crystal & symmetry & system & theory & remark & result \\
\hline
interstitial H in amorphous In-Ge-O with an In/Ge atomic ratio of 5/1 & - & realization no. 6 of the 155-atom cell, electron chemical potential at the CBM, atomic reference ½H$_{2}$ & r2SCAN meta-GGA & a learned potential made the glass; not checked against measurements; includes a lasting rearrangement of the glass & formation energy at the most stable site (charge -1, as a hydroxyl beside two trapped electrons) 0.82 eV \\
palladium at the Σ17 (410)[001] symmetric tilt boundary in face-centered cubic copper & - & Γ = 1/0.79 atoms/nm² & r2SCAN meta-GGA & this method missed its lab check & segregation energy from a substitutional site in bulk Cu (negative if bound) (most stable site) -0.51 eV \\
a free-standing (110) film of 6 cation layers cut from rutile (P42/mnm) TiO2 & - & 2×1 cell, bare, doped with 1 Sr for Ti and 1 O vacancy per 38 Å² cell, dopants in the outermost cation layer & PBEsol on r2SCAN+rVV10 geometries & the same calculation in r2SCAN+rVV10 missed its lab check & segregation energy from the film's middle (negative if favorable) -1.377 eV per Sr \\
SiO$_{2}$ on a 4H-SiC(11$\bar{2}$0) substrate & - & C atom (bonded to 4 Si at 1.85 to 1.94 Å; 2.9 Å from the defect's centre; 0.7 Å into the 4H-SiC from the interface) at an O vacancy (charge 0; 2.2 Å into the amorphous SiO2 from the interface) in a stack & HSE06 hybrid DFT & one small model of the interface & intrinsic-atomic-orbital (IAO) charge of C (ground state) -1.12 e \\
amorphous SiO2 with 2.1 OSiMe3 and 2.1 OH per nm² & - & band of the symmetric Si-O stretch of OH bonded to Si (mixed with the bend of OH bonded to Si; one mode per cell), 1.5 nm² cell & rev-vdW-DF2 & not checked against measurements; one small patch, and a learned potential made the glass & infrared intensity (per cell, field normal to the surface) 2.3 km/mol \\
amorphous GaZnO_x (Ga/Zn = 5/1) & - & Ga atom (bonded to 5 O; 3.52 Å from the defect) at interstitial H (charge -1; as H on metal; nearest metals Zn at 1.7 Å, Ga at 1.7 Å, Ga at 2.6 Å, Ga at 2.6 Å and Ga at 3.3 Å) & HSE06 on r2SCAN geometries & such values missed their lab check; a learned potential made the glass; usually not the lowest form at this charge; the sign means little, as η is near 1 & quadrupole coupling C_Q of ⁷¹Ga 5.8 MHz \\
amorphous CaMgSi2O6 & - & reaction Si-O + NH3 → Si-NH2 + H-O of one molecule with one Si-O bond, at one 1.7 Å bond picked for a low transition state, with the attacked Si bonded to 5 O, and the leaving O to 2 Si at an angle of 126° to the bond & transition-state theory on r2SCAN+rVV10 & not checked against measurements; a learned potential made the glass; other bonds change too; includes the molecule's move from another atom, where it may react more easily; rough, as the saddle's unstable mode wasn't resolved; no tunnelling or back reaction & log10 of the prefactor in s⁻¹ (including the zero-point term, 25 °C) 13.3; log10 of the prefactor in s⁻¹ (including the zero-point term, 400 °C) 13.0; log10 of the prefactor in s⁻¹ (including the zero-point term, 900 °C) 12.9 \\
polar orthorhombic hafnia & Pca2$_{1}$ & Ta-for-Hf substitution paired with an Y-for-Hf substitution, charge +1, spin 1/2, about C1 symmetry, nucleus: Hf with 7 O at 2.03 to 2.28 Å, 4.53 Å from the atom with the most spin & PBEsol on HSE06 geometries & the electron may be partly the host's own & net spin on the atom (in its Voronoi cell) 0.001 electrons \\